bromellite (beryllium oxide), interstitial H complexed with an O monovacancy, charge -1, Cs symmetry, local vibrational mode: the highest of 3 by RPBE at r²SCAN's lattice → harmonic vibrational wavenumber 2348 cm⁻¹
aqueous equilibrium [CeF(H2O)7]³⁺ + F⁻ ⇌ [CeF2(H2O)7]²⁺ by r²SCAN-D4/SMD//B3LYP-D4 with no outer waters (remark: the same calculation in ωB97M-V/SMD missed its lab check; the method's mean absolute error on like measurements is 10.1 log units) → log10 of the association constant at 25 °C 25.2
HI adsorbed on (112)-oriented, Si-terminated tetragonal WSi$_2$ after prior adsorption of 4.8 Cl atoms/nm², 1.24 nm² cell by r²SCAN+rVV10//rev-vdW-DF2 (remark: the same calculation in rev-vdW-DF2 missed its lab check on clean surfaces; an adsorbed state may be short-lived) → change in E$_{ads}$ with respect to the pristine surface (positive = less strongly bound) 0.17 eV
zinc-blende gallium phosphide (F$\bar{4}$3m), Sn substituting for P, in its lowest form at each charge by HSE06 (remark: not checked against measurements) → formation energy relative to the unstrained crystal at -1.5% hydrostatic volume strain, charge -1, Fermi energy at the valence band edge 130 meV, formation energy relative to the unstrained crystal at +1.5% hydrostatic volume strain, charge -1, Fermi energy at the valence band edge -128 meV, change in defect formation energy at -2% biaxial strain in the (001) plane, most favorable orientation, charge state -1, Fermi level at the VBM 114 meV, change in defect formation energy at +2% biaxial strain in the (001) plane, most favorable orientation, charge state -1, Fermi level at the VBM -334 meV, formation enthalpy change of the defect in charge state -1 with uniaxial loading along [110] to -1% strain, preferred orientation, Fermi energy at the valence-band edge -12 meV, formation enthalpy change of the defect in charge state -1 with uniaxial loading along [110] to +1% strain, preferred orientation, Fermi energy at the valence-band edge -82 meV
amorphous In-Ga oxide (In:Ga = 1:2), O atom (bonded to 1 In and 2 Ga; 3.88 Å from the defect) (the lower in coupling of 2 such) at an O vacancy holding two H (charge +2; as one H on metal and a hydroxyl; the missing O was bonded to 2 Ga; nearest metals Ga at 1.8 Å, Ga at 2.0 Å, Ga at 2.7 Å, In at 3.3 Å and In at 3.5 Å) by HSE06 on r²SCAN geometries (remark: such values missed their lab check; a learned potential made the glass) → ¹⁷O quadrupole coupling constant (C_Q) 5.28 MHz
SiH$_2$CH$_3$ on Si-terminated PtSi(011) (cell axes b < a < c) pre-covered with 17.7 Pt/nm², 1.58 nm² cell by RPBE//rev-vdW-DF2 (remark: the same calculation in rev-vdW-DF2 missed its lab check on clean surfaces; an adsorbed state may be short-lived) → formation energy w.r.t. CH$_4$(g) + SiH$_4$(g) + H$_2$(g) -0.02 eV, change in E$_{ads}$ with respect to the pristine surface (positive = less strongly bound) 0.21 eV
β-ZrF4(-111), reaction Zr* + 4 F* + 3 HI(g) → Zr vacancy + ZrFI3(g) + 3 HF(g) at a top Zr atom (originally bonded to 6 F), 1.80 nm² cell by ωB97M-V//r²SCAN+rVV10 (remark: r2SCAN+rVV10 missed its lab check on which materials etch) → overall reaction energy, normalised to the number of atoms removed 3.80 eV
cluster of 4 Mn atoms on the clean β-Mo$_2$N(001) surface, unreacted with the surface by PBEsol (remark: the same calculation in r2SCAN+rVV10 missed its lab check; its magnetic state differs between methods) → total energy difference, heaped or upright configuration minus flat-lying configuration 1.35 eV
W segregant at the N-terminated Cu(111)/WC-type TaN(0001) coincidence interface, most stable site, one solute atom per 0.66 nm², matched at 4:3 surface cells, rotated by 30°, TaN strained by -0.6% and -0.6% by r²SCAN (remark: an idealized interface, with no sites tried inside the TaN; the two sides sheared, so it depends on the coverage) → shortest W–N interatomic distance involving the solute 1.95 angstrom, shortest W–Cu interatomic distance involving the solute 2.58 angstrom, net atomic charge of the W solute (Bader) 1.56 e, on-site moment of the W solute by Hirshfeld population analysis 0.00 μB, Voronoi volume V$_V$ of solute W 11.0 Å³
CH$_3$OH* → CH$_3$O* + H* on Cp-precovered Rh(111) (1.9 Cp/nm²), 1.57 nm² cell by optB88-vdW//rev-vdW-DF2 (remark: not checked against measurements) → energy change of the surface reaction, each species adsorbed on its own -0.07 eV
InGaZnO$_4$ (amorphous), O atom (neighbours Ga at 1.91 Å (which has 5 O), Zn at 2.01 Å (4 O), In at 2.18 Å (6 O); 2.69 Å from the defect) at an O vacancy with one H 2.7 Å away (charge 0; as H on metal; the missing O was bonded to 1 In, 1 Ga and 1 Zn; the metals nearest to the vacant site are In at 2.0 Å, Zn at 2.1 Å, Zn at 2.3 Å, Zn at 3.1 Å and In at 3.2 Å) by r²SCAN (remark: not checked against measurements; a learned potential made the glass; the structure isn't a minimum in HSE06; it may ionize in a larger cell; this form is never the stable one in HSE06) → contact hyperfine parameter for O-17 -93.0 MHz, smallest-magnitude ¹⁷O A-tensor principal component -86.0 MHz, principal value of A(¹⁷O) with the second-largest magnitude -86.0 MHz, ¹⁷O hyperfine principal value (largest in magnitude) -108 MHz
β-Si3N4 (P63/m), interstitial Ta, net spin 1 μB at charge 0 and 0 μB at charge -1, in a metastable form at charge -1 by DD-r²SCAN (remark: one charge is never the lowest (negative U); such values missed their lab check) → ΔE$_{rel}$ at q = 0, initial geometry q = -1 0.50 eV, dimensionless Huang–Rhys coupling constant S for the defect relaxing in charge state 0 from its charge -1 geometry 6.0, 1D effective phonon energy ħΩ, charge 0, 0/-1 CCD 67 meV, ΔE$_{rel}$ at q = -1, initial geometry q = 0 0.47 eV, dimensionless Huang–Rhys coupling constant S for the defect relaxing in charge state -1 from its charge 0 geometry 5.7, 1D effective phonon energy ħΩ, charge -1, 0/-1 CCD 64 meV
amorphous Ga-Zn oxide (Ga:Zn = 1:2), O atom (bonded to 1 Ga and 3 Zn; 2.67 Å from the defect) at an O vacancy holding one H (charge -1; as H on metal; the missing O was bonded to 4 Zn; nearest metals Zn at 1.8 Å, Zn at 1.8 Å, Zn at 2.0 Å, Zn at 2.2 Å and Ga at 3.1 Å) by r²SCAN (remark: not checked against measurements; a learned potential made the glass; it may ionize in a larger cell; metals trap two of the electrons, and in HSE06 such forms are almost never as stable as charge +1; without the cell's charged background, about 0.2 eV higher per unit of positive charge; with the core hole its sign may differ) → O 1s binding energy shift in the initial-state approximation, relative to the O mean in the pristine film 0.38 eV, initial-state contribution to the O 1s binding energy shift, referenced to the same atom with no defect present -0.08 eV
Zr substituting for Ti at the (113) twin boundary in C54 TiSi2, substituting on the most compressed Ti site, one solute atom per 0.72 nm², with a the shortest axis and c the longest by r²SCAN (remark: not checked against measurements) → solute binding energy relative to a substitutional site in bulk TiSi$_2$, negative if bound 0.00 eV
InN (space group P63mc) with 1.39% O occupancy of the N sites (4.5×10²⁰ O atoms per cm³), periodic array of neutral dopants, at the undoped r2SCAN lattice, no spin-orbit coupling by TASK on r²SCAN geometries (remark: the same calculation in HSE06 missed its lab check) → optical band gap widening of the undoped host with the same number of electrons in the rigid-band model 1.279 eV, electron optical mass (pristine host, rigid-band model, same carrier concentration) 0.308 mₑ, unscreened free-carrier plasma energy from rigid filling of the undoped host's conduction bands to the same electron concentration 1.41 eV
amorphous In-Zn oxide (In:Zn = 1:5), O atom (bonded to 4 Zn; 2.92 Å from the defect) at an O vacancy holding two H (charge +2; as one H on metal and a hydroxyl; the missing O was bonded to 4 Zn; nearest metals Zn at 1.9 Å, Zn at 2.0 Å, Zn at 2.2 Å, Zn at 2.4 Å and Zn at 2.7 Å) by LAK on r²SCAN geometries (remark: such values missed their lab check; a learned potential made the glass) → ¹⁷O quadrupole coupling constant (C_Q) 2.53 MHz